Simulation summary

crystal & case & method & remark & net GPC (Pt, 100 °C) [atoms/nm²] & net GPC (Pt, 200 °C) [atoms/nm²] & net GPC (Pt, 300 °C) [atoms/nm²] & net GPC (Pt, 400 °C) [atoms/nm²] \\
\hline
thermal Pt ALD recipe on Pt(111) with Pt(CH₃)₂(cycloocta-1,5-diene) dosed first and (CH₃)₂NNH₂ second & doses: 10 Pa for 2 s then 100 Pa for 10 s, with 5 s purges, cod: 1,5-cyclooctadiene & a mean-field microkinetic model on rev-vdW-DF2 (worse than guessing on published processes) & this model missed its lab check; the precursor already loosens a ligand as it lands; the model has no sink for the precursor's carbon, so any that stays limits growth; no growth of Pt, with solid C favoured; that may be false, as this functional puts deposition too far uphill & 0.00 & 0.00 & 0.00 & 0.00 \\